GGA-PBEsol predicts that the (100) face of CoRh8 in I4/mmm (8.0 Å slab) (remark: not the ground state) has a density of states within about 0.2 eV of the Fermi level of 1.618 states/eV per atom, a spin polarisation near the Fermi level of 7.47 % and a largest spin moment on one atom of 1.678 μB.